Computed values

Compound  Space group  Method  Result
Ca₂SrPN  P4/mmm  DFT-r2SCAN  Pugh's ratio B/G 1.22; P-wave velocity V_P 6.47 km/s; shear sound velocity 4.06 km/s; average acoustic velocity 4.47 km/s; Debye temperature 471 K; minimum lattice thermal conductivity 1.0 W m-1 K-1
Pt₂Pd₄Mg₂B  I4/mmm  DFT-r2SCAN  density of electronic states at ε_F 0.36 per eV per atom
Sn₆AsSe₃S₂  C2/m  r2SCAN+rVV10  elastic stiffness constant C46 20.6 GPa
Al₂Mn  C2/c  DFT-r2SCAN  volume 14.1 A^3/atom